Calculated properties

Q: What does r²SCAN+rVV10 give for Cs3ZnBr5 (space group I4/mcm)?
A: The formation energy is -1.77 eV/atom.

Task: estimate the r2SCAN meta-GGA result for Na2Nb2O21P6 (space group P63/m).
Answer: P–O nearest-neighbor distance 1.47 Å, Nb–O nearest-neighbor distance 1.96 Å and Na–O nearest-neighbor distance 2.34 Å